Q: What does HSE06@PBE give for CdHgS2 (space group P-4m2)?
A: The calculated bandgap energy is 1.26 eV.

Q: What does PBEsol give for In10SbP3As6 (space group P1)?
A: The mean atomic volume is 28.0 Å³/atom.

Q: What does vdW-DF give for ZrMoGeSi3 (space group Amm2)?
A: The calculated bandgap energy is 0.00 eV.

Q: What does PBE+U give for SrMnGa4O8 (space group Imm2)?
A: The formation energy from the elements is -2.36 eV/atom.

Q: What does r2SCAN give for GeZrO4 (space group Pc) (constrained to the HfZrO4 lattice)?
A: The calculated bandgap energy is 3.25 eV.

Task: estimate the r2SCAN result for LaAu2 (space group P6/mmm).
Answer: formation energy from the elements -0.90 eV/atom

Task: estimate the PBEsol result for CrNbS2O10 (space group P4).
Answer: mean atomic volume 11.3 Å³/atom

Q: What does PET-MAD-S 1.6+D3(BJ) (machine-learned potential) give for platinum(IV) sulfide (space group P-3m1) ((0001) in-plane biaxial strain of +1%) (remark: doubtful: it relaxed to a cell whose proportions differ from the given one's by over 8%)?
A: The lowest zone-centre optic mode frequency (negative when imaginary) is 302.7 1/cm.

Q: What does PBEsol give for CsTaTe3 (space group P63/mmc)?
A: The mean atomic volume is 34.3 Å³/atom.

Task: estimate the PBE result for Co2SiWO7 (space group Cm).
Answer: highest spin moment of any atom 2.562 μ_B

Task: estimate the LDA result for A15 triniobium aluminide.
Answer: average DOS within approximately ±0.2 eV of the Fermi level 1.602 states/eV per atom

Task: estimate the mBJ result for Hf4CoIr3Sb4 (space group P-43m) (+3% strain along the [111] axis, no transverse cell relaxation).
Answer: calculated bandgap energy 1.13 eV

Task: estimate the PBEsol result for Ru7Ir3 (space group P3m1) (+2.25% [11-20]/[1-100] shear strain).
Answer: average DOS within approximately ±0.2 eV of the Fermi level 0.802 states/eV per atom, strain-induced change in total energy 4.924 meV per atom and shear stress component 5.086 GPa

Q: What does r2SCAN+D3(BJ) give for ZrTiSe4 (space group P2/m) (+0.75% biaxial strain in the (100) plane)?
A: The a-axis length is 6.058 Å, the unit cell dimension b is 3.698 Å, the lattice constant c is 6.408 Å, the mass density is 5.263 g/cm³, the average nearest-neighbor distance is 2.596 Å and the shortest Ti nearest-neighbour distance is 2.579 Å.

Q: What does PBE give for InGaAl2N4 (space group P1)?
A: The relative energy E_rel (reference: I-4 ordering) is 5.819 meV per atom.

Task: estimate the GLLB-SC result for CdZn2Te3 (space group C2221) ((100) in-plane biaxial strain of +0.75%).
Answer: calculated bandgap energy 1.61 eV